Calculated properties

## Au3In2Bi [C2/m]
PET-OMat-S (machine-learned potential) results
formation energy: -0.04 eV/atom

## HfSiN2O [Cc]
revPBE results
remark: doubtful: it includes the strain energy of another functional's geometry
formation energy: -1.60 eV/atom

## Ni4TiSnO8 [F-43m]
DFT (r2SCAN) results
remark: not the ground state
formation energy: -1.75 eV/atom

## SrZrPd2Bi2 [R3m]
PET-OMat-S (machine-learned potential) results
formation energy: -0.65 eV/atom